With r2SCAN, we obtain for an In atom (bonded to 6 O; 3.95 Å from the defect) at an O vacancy (charge 0; the missing O was bonded to 1 In, 1 Ga and 2 Zn; nearest metals In at 1.7 Å, Ga at 1.7 Å, Zn at 2.4 Å, Zn at 2.8 Å and In at 3.6 Å) in amorphous InGaZnO₄ (a-InGaZnO₄) (remark: not checked against measurements; a learned potential made the glass; with the core hole its sign may differ) an initial-state In 1s binding-energy shift (relative to its element's mean in the defect-free film) of -0.13 eV and an initial-state In 1s binding-energy shift (relative to the same atom without the defect) of 0.06 eV.